First-principles data

According to r²SCAN+U, PuFeHgO6 (space group P-31c) has a volume of 13 Å³ per atom. According to r²SCAN+U, BaFe2(PO4)2 (space group P1) has a gap slope with pressure of -11.2 meV/GPa, a calculated gap slope with log volume of 0.74 eV, a calculated least direct gap slope with log volume of 0.74 eV, a log moment slope with log volume of 0.01 and a hydrostatic bulk modulus of 65.8 GPa. According to r2SCAN meta-GGA, In9Ru2Ba (space group P6/mmm) has a wavelength (dip in reflectance) of 650 nm and a reflectance (dip in reflectance) of 55 %. At the r2SCAN meta-GGA level, AgBi6O20P4 (space group P-1) shows a field gradient Vzz (Ag) of -6.70 ×10²¹ V/m² and a field gradient's asymmetry (Ag) of 0.96.